DFT results

[transition-state theory on ωB97M-V//r2SCAN+rVV10 with a CCSD(T) cluster correction] α-cristobalite SiO2(101) with 4.9 single silanols per nm², reaction O-SiH(NMe2)2* + N2O → O-Si(NMe2)2(OH)* + N2 (oxidant's insertion; following O-H* + SiH(NMe2)3 → O-SiH(NMe2)2* + HNMe2; the grafted Si is bonded to one O of the surface), 1.63 nm² cell (remark: not checked against measurements): log10(rate/s⁻¹) per free site from the gas at 1 Torr, 100 °C = -22.2, log10(rate/s⁻¹) per free site from the gas at 1 Torr, 200 °C = -16.8, log10(rate/s⁻¹) per free site from the gas at 1 Torr, 300 °C = -13.3, log10(rate/s⁻¹) per free site from the gas at 1 Torr, 400 °C = -10.7, log₁₀ of the first-order rate constant for reaction from the adsorbed state, in s⁻¹, at 100 °C = -17.0, log₁₀ of the first-order rate constant for reaction from the adsorbed state, in s⁻¹, at 200 °C = -10.8
[transition-state theory on ωB97M-V//r2SCAN+rVV10] otherwise H-covered Si(001)-2×1, reaction C2H4(g) → C2H4* (addition to dangling bonds; one C atom bonds to each site) at the two atoms of one dimer (bare Ge and bare Ge), 2.36 nm² cell (remark: r2SCAN+rVV10 missed its lab check on barriers): log10(rate/s⁻¹) per free site from the gas at 1 Torr, 400 °C = 2.5, log10(rate/s⁻¹) per free site from the gas at 1 Torr, 600 °C = 2.4, log10(rate/s⁻¹) per free site from the gas at 1 Torr, 800 °C = 2.4, log10(rate/s⁻¹) per free site from the gas at 1 Torr, 1000 °C = 2.4, log₁₀ of the first-order rate constant for reaction from the adsorbed state, in s⁻¹, at 400 °C = 8.3, log₁₀ of the first-order rate constant for reaction from the adsorbed state, in s⁻¹, at 600 °C = 9.2
[transition-state theory on r2SCAN+rVV10] clean Si0.75Ge0.25(001)-(2×1) surface, pseudomorphically strained to Si (−1.0% strain), reaction AsH3(g) → AsH2* + H* (dissociative adsorption; AsH2 goes to the Si atom and H to the Ge atom) at the two atoms of one dimer (bare Si and bare Ge), surface cell area 2.36 nm² (remark: this method missed its lab check on barriers; one random arrangement of the alloy): log10(rate/s⁻¹) per free site from the gas at 1 Torr, 400 °C = 4.2, log10(rate/s⁻¹) per free site from the gas at 1 Torr, 600 °C = 3.8, log10(rate/s⁻¹) per free site from the gas at 1 Torr, 800 °C = 3.6, log10(rate/s⁻¹) per free site from the gas at 1 Torr, 1000 °C = 3.5, log₁₀ of the first-order rate constant for reaction from the adsorbed state, in s⁻¹, at 400 °C = 7.7, log₁₀ of the first-order rate constant for reaction from the adsorbed state, in s⁻¹, at 600 °C = 8.9
[transition-state theory on rev-vdW-DF2//r2SCAN+rVV10] Si(111):H with one H per top Si, etch step (*Si)SiH2Cl + H2O(g) → *SiH + SiH2Cl(OH)(g) (H2O breaking the last Si-Si back bond), surface unit cell of 1.15 nm² (remark: r2SCAN+rVV10 missed its lab check on barriers): log10(rate/s⁻¹) per free site, from the gas at 1 Torr and 25 °C = -16.4, log10(rate/s⁻¹) per free site, from the gas at 1 Torr and 250 °C = -8.4, log10(rate/s⁻¹) per free site, from the gas at 1 Torr and 600 °C = -4.0, log10 of the first-order rate constant in s⁻¹ for reaction of the adsorbed reactant at 25 °C = -9.8, log10 of the first-order rate constant in s⁻¹ for reaction of the adsorbed reactant at 250 °C = -1.0
[transition-state theory on HSE06-D3(BJ)//r2SCAN+rVV10 with a CCSD(T) cluster correction] Ge(111) surface covered with adsorbed bromine, reaction H2(g) + Br* → H* + HBr(g) (exchange with a surface group; the two bonds swap partners) at a surface Ge atom, surface cell area 1.25 nm² (remark: not checked against measurements; a higher saddle may lie on the way): log10(rate/s⁻¹) per free site from the gas at 1 Torr, 300 °C = -17.3, log10(rate/s⁻¹) per free site from the gas at 1 Torr, 400 °C = -14.1, log10(rate/s⁻¹) per free site from the gas at 1 Torr, 500 °C = -11.8
[transition-state theory on r2SCAN+rVV10] monolayer MoS2, with one top S in 16 missing, etch step HCl(g) → Cl (on 1 Mo) + H (on 2 Mo) (HCl splitting its H-Cl bond, starting over Mo and S), surface unit cell of 1.40 nm² (remark: not checked against measurements): log10(rate/s⁻¹) per free site, from the gas at 1 Torr and 25 °C = -3.7, log10(rate/s⁻¹) per free site, from the gas at 1 Torr and 250 °C = -0.9, log10(rate/s⁻¹) per free site, from the gas at 1 Torr and 600 °C = 0.8, log10 of the first-order rate constant in s⁻¹ for reaction of the adsorbed reactant at 25 °C = 1.6, log10 of the first-order rate constant in s⁻¹ for reaction of the adsorbed reactant at 250 °C = 5.9
[transition-state theory on rev-vdW-DF2//r2SCAN+rVV10] clean Si(001)-2×1, with one Sn atom just under the site, reaction SiH3CH3(g) → SiH2CH3* + H* (dissociative adsorption) at the two atoms of one dimer (bare Si and bare Si), 2.36 nm² cell (remark: r2SCAN+rVV10 missed its lab check on barriers): log10(rate/s⁻¹) per free site from the gas at 1 Torr, 400 °C = 2.6, log10(rate/s⁻¹) per free site from the gas at 1 Torr, 600 °C = 2.5, log10(rate/s⁻¹) per free site from the gas at 1 Torr, 800 °C = 2.4, log10(rate/s⁻¹) per free site from the gas at 1 Torr, 1000 °C = 2.4, log₁₀ of the first-order rate constant for reaction from the adsorbed state, in s⁻¹, at 400 °C = 9.6, log₁₀ of the first-order rate constant for reaction from the adsorbed state, in s⁻¹, at 600 °C = 10.2
[transition-state theory on ωB97M-V//r2SCAN+rVV10] otherwise H-covered 4H-SiC(000-1) with bilayer steps, reaction GeH4(g) → GeH3* + H* (dissociative adsorption; GeH3 goes to the C atom and H to the Si atom) at an atom of a step's edge and a top atom bonded to it (bare Si and bare C), 2.62 nm² cell (remark: r2SCAN+rVV10 missed its lab check on barriers): log10(rate/s⁻¹) per free site from the gas at 1 Torr, 1100 °C = 2.4, log10(rate/s⁻¹) per free site from the gas at 1 Torr, 1350 °C = 2.6, log10(rate/s⁻¹) per free site from the gas at 1 Torr, 1600 °C = 2.7, log₁₀ of the first-order rate constant for reaction from the adsorbed state, in s⁻¹, at 1100 °C = 10.2
[transition-state theory on ωB97M-V//r2SCAN+rVV10 with a CCSD(T) cluster correction] otherwise hydrogen-terminated diamond(111), reaction C2H2(g) → C2H2* (addition to dangling bonds; one C atom bonds to the bare site) at a bare C atom, H on an adjacent C, 0.88 nm² surface cell (remark: r2SCAN+rVV10 missed its lab check on barriers): log10(rate/s⁻¹) per free site from the gas at 1 Torr, 700 °C = 2.4, log10(rate/s⁻¹) per free site from the gas at 1 Torr, 900 °C = 2.6, log10(rate/s⁻¹) per free site from the gas at 1 Torr, 1100 °C = 2.8
[transition-state theory on ωB97M-V//r2SCAN+rVV10] LiF(100) facet, ligand transfer F* + HCl → Cl* + HF, which hands Cl to a top Li atom (originally bonded to 5 F), surface unit cell of 1.18 nm² (remark: r2SCAN+rVV10 missed its lab check on barriers; a lower path may exist): log10(rate/s⁻¹) per free site, from the gas at 1 Torr and 150 °C = -5.1, log10(rate/s⁻¹) per free site, from the gas at 1 Torr and 250 °C = -3.5, log10(rate/s⁻¹) per free site, from the gas at 1 Torr and 350 °C = -2.5, log10 of the first-order rate constant in s⁻¹ for reaction of the adsorbed reactant at 150 °C = 2.0, log10 of the first-order rate constant in s⁻¹ for reaction of the adsorbed reactant at 250 °C = 4.0, log10 of the first-order rate constant in s⁻¹ for reaction of the adsorbed reactant at 350 °C = 5.3
[transition-state theory on rev-vdW-DF2//r2SCAN+rVV10] LaF3(0001), ligand transfer F* + Hacac → acac* + HF, which hands acac to a top La atom (originally bonded to 9 F), 1.33 nm² cell (remark: r2SCAN+rVV10 missed its lab check on barriers; a higher saddle may lie on the way; a lower path may exist; other bonds change too; the products lie above the transition state): log10(rate/s⁻¹) per free site, from the gas at 1 Torr and 150 °C = 1.4, log10(rate/s⁻¹) per free site, from the gas at 1 Torr and 250 °C = 1.2, log10(rate/s⁻¹) per free site, from the gas at 1 Torr and 350 °C = 1.1, log10 of the first-order rate constant in s⁻¹ for reaction of the adsorbed reactant at 150 °C = 3.3, log10 of the first-order rate constant in s⁻¹ for reaction of the adsorbed reactant at 250 °C = 5.3, log10 of the first-order rate constant in s⁻¹ for reaction of the adsorbed reactant at 350 °C = 6.6
[transition-state theory on RPBE//r2SCAN+rVV10] H-covered GaN(0001), reaction In(CH3)3(g) + H* → In(CH3)2* + CH4(g) (exchange with a surface group; the molecule's C atom bonds to the surface group's H atom, and the rest of the molecule stays on the surface) at a surface Ga atom, H on three top atoms in four, 1.05 nm² cell (remark: not checked against measurements; other bonds change too): log10(rate/s⁻¹) per free site from the gas at 1 Torr, 700 °C = -9.5, log10(rate/s⁻¹) per free site from the gas at 1 Torr, 900 °C = -7.8, log10(rate/s⁻¹) per free site from the gas at 1 Torr, 1100 °C = -6.6